Computed values

Q: What does r2SCAN+rVV10 with HSE06 band edges give for cubic Ir(100) deposited on orthorhombic SrZrO3(010) (remark: this method failed a lab check: a barrier's change between two metals on one substrate)?
A: The electron barrier is 2.44 eV and the hole barrier is 2.87 eV.

Task: estimate the r2SCAN with HSE06 band edges result for the Cd/CdSe(000-1) contact (remark: this method failed a lab check: a barrier's change between two contacts on one III–V crystal; this method failed a lab check: a barrier's change between two nitrides or other such compounds on Si or Ge).
Answer: electron barrier 0.312 eV and hole barrier 1.10 eV

Task: estimate the r2SCAN+rVV10 with HSE06 band edges result for α-Ga(001) deposited on cubic C(111) (remark: this method failed a lab check: a barrier's change between two metals on one substrate).
Answer: electron barrier 3.86 eV

Task: estimate the r2SCAN+rVV10 with HSE06 band edges result for TaN(10-10) (P-6m2) deposited on tetragonal GeO2(100) (remark: this method failed a lab check: a barrier's change between two metals on one substrate).
Answer: electron barrier 0.900 eV and hole barrier 2.85 eV

Q: What does r2SCAN+rVV10 with HSE06 band edges give for I4/mmm MoSi2(001) on Pmc21 AlGaN2(010) [wurtzite (10-10)] (remark: this method failed a lab check: a barrier's change between two metals on one substrate)?
A: The electron barrier is 1.56 eV and the hole barrier is 2.83 eV.

Task: estimate the r2SCAN+rVV10 with HSE06 band edges result for TiN(100)/ML phosphorene (remark: this method failed a lab check: a barrier's change between two contacts, against spectra).
Answer: electron barrier 0.180 eV and hole barrier 1.34 eV

Task: estimate the r2SCAN+rVV10 with HSE06 band edges result for I4/m Ti5Se4(100) on F-43m ZnSe(110) (remark: this method failed a lab check: a barrier's change between two metals on one substrate).
Answer: electron barrier 0.446 eV and hole barrier 1.90 eV

Task: estimate the r2SCAN+rVV10 with HSE06 band edges result for cubic SrHg(100) deposited on B1 LiF(100) (remark: this method failed a lab check: a barrier's change between two metals on one substrate).
Answer: electron barrier 5.96 eV and hole barrier 5.89 eV